Computed values

monoclinic AgIn (Pm); DFT-r2SCAN; mean distance from Ag to its 10 nearest neighbours: 2.990 Å